First-principles data

The reaction Ni* + 2 Cl* + N2H4(g) → Ni vacancy + NiCl2(N2H4)(g) at a top Ni atom (originally bonded to 5 Cl) on (10-14) NiCl2 (surface unit cell of 1.44 nm²) was studied in HSE06-D3(BJ)//r2SCAN+rVV10 (remark: not checked against measurements), where its energy of the overall reaction per atom removed equals 2.00 eV. Within rev-vdW-DF2//r2SCAN+rVV10, the etch reaction SrF2(s) + 2 Hacac(g) → Sr(acac)2(g) + 2 HF(g) of bulk SrF2 (Fm-3m) (remark: only r2SCAN+rVV10 has a lab check's verdict) is found to have an energy of the overall reaction per atom removed of 3.38 eV. The etch reaction BaF2(s) + HI(g) → BaFI(g) + HF(g) of BaF2 in its bulk form (Fm-3m) was studied in RPBE//r2SCAN+rVV10 (remark: only r2SCAN+rVV10 has a lab check's verdict), where its energy of the overall reaction per atom removed equals 2.44 eV. The etch reaction HfF4(s) + 3 HNMe2(g) → HfF(NMe2)3(g) + 3 HF(g) of HfF4 in its bulk form (C2/c) was studied in r2SCAN+rVV10, where its energy of the overall reaction per atom removed equals 6.17 eV.